A mercury substitutional on gallium (Hg_Ga) in Cr3GaN (R-3m) (site fraction 1/7) was studied in DFT (r2SCAN), where its D(E) averaged from about 0.4 eV below to about 0.4 eV above EF equals 0.937 states/eV per atom.